Simulation summary

## AgFeI4 in I-4, neutral Fe vacancy, 30-atom cell
DFT-HSE06 results
remark: not the ground state
theoretical widest band gap in the vicinity of the Fermi level: 0.740 eV
net spin magnetization integrated over the cell: 19 Bohr magnetons
maximum local spin moment: 3.803 Bohr magnetons

## BiAgF5 in No. 15, point defect Cu_{Ag}, substituted fraction x = 1/4
WC results
remark: doubtful: it includes the strain energy of another functional's geometry
ΔE_sub: -0.94 eV

## ordered PbS0.875Se0.125 in No. 65, neutral point defect Pb_{S} (site 1 of 3), relative to the pure elements, supercell of 32 atoms
DFT (LDA) results
remark: doubtful: it includes the strain energy of another functional's geometry
formation energy: 3.01 eV

## Sn2VS4Se2 in No. 12, free-standing 2D crystal, 2-layer-thick film
rev-vdW-DF2 results
density of states N(E) averaged over approximately EF ± 0.2 eV: 0.338 states/eV per atom
near-EF spin polarization: 52.20 %
maximum local spin moment: 0.906 Bohr magnetons

## AlFe2Ge in No. 221, point defect Pb_{Ge} (site 1 of 2), substituted fraction x = 1/8
PBEsol+DMFT results
largest persistent d-electron local moment in the paramagnet: 0.350 Bohr magnetons
instantaneous d-shell moment (maximum over sites): 1.690 Bohr magnetons

## PtSnHfS6 in No. 149, free-standing 2D crystal, 4-layer-thick film
EV93 results
EA: 4.46 eV

## GaZn3Ca in No. 107
DFT-PBEsol results
enthalpy of formation: -0.29 eV atom⁻¹

## ordered TaW0.25Mo0.75 in No. 47, neutral point defect V_{Mo} (site 1 of 2), relative to the pure elements, supercell of 32 atoms
DFT-PBEsol results
formation energy: 3.57 eV